Computed values

Task: estimate the SevenNet-0 (machine-learned potential) result for Al₄Ga₂PNAs₄ in C222.
Answer: lowest optical phonon frequency at Γ (imaginary shown as negative) 68.79 cm^-1

Task: estimate the GFN1-xTB (tight binding) result for B3N2P in P63/mmc (remark: doubtful: it relaxed to a cell whose proportions differ from the given one's by over 8%).
Answer: lowest optical phonon frequency at Γ (imaginary shown as negative) -624.8 cm^-1

Task: estimate the GFN1-xTB (tight binding) result for Si3C in R3m (-1% uniaxial strain along [0001]) (remark: doubtful: it relaxed to a cell whose proportions differ from the given one's by over 8%).
Answer: lowest optical phonon frequency at Γ (imaginary shown as negative) 130.1 cm^-1

Q: What does DFT-PBE give for LaRhSi₃ in I4mm?
A: The lowest optical phonon frequency at Γ (imaginary shown as negative) is 124.4 cm^-1.

Q: What does SevenNet-0 (machine-learned potential) give for an ultrathin sheet of tin monoxide (+1% biaxial strain in its plane)?
A: The lowest optical phonon frequency at Γ (imaginary shown as negative) is 96.55 cm^-1.

Q: What does DFT-PBE give for B1 cadmium selenide (+3.6% uniaxial strain along [111])?
A: The lowest optical phonon frequency at Γ (imaginary shown as negative) is 73.84 cm^-1.

Q: What does DFT-PBEsol give for CsCl-type ruthenium aluminide (-2% biaxial strain in the (001) plane)?
A: The lowest optical phonon frequency at Γ (imaginary shown as negative) is 331.1 cm^-1.

Task: estimate the MACE-MPA-0 (machine-learned potential) result for magnesium tin nitride in I-42d.
Answer: lowest optical phonon frequency at Γ (imaginary shown as negative) 143.8 cm^-1

Task: estimate the DFT-PBE result for an ultrathin sheet of ordered W₀.₅Mo₀.₅Se₂ (+2% biaxial strain in its plane).
Answer: lowest optical phonon frequency at Γ (imaginary shown as negative) 95.85 cm^-1

Q: What does PET-OMat-S (machine-learned potential) give for InFe₃O₆ in R3?
A: The lowest optical phonon frequency at Γ (imaginary shown as negative) is 138.7 cm^-1.

Task: estimate the PET-MAD-S 1.6 (machine-learned potential) result for GaZn in P4/mmm.
Answer: lowest optical phonon frequency at Γ (imaginary shown as negative) 66.78 cm^-1

Task: estimate the AM05 result for CuAu-I-type GaSb₀.₅As₀.₅.
Answer: lowest optical phonon frequency at Γ (imaginary shown as negative) 60.60 cm^-1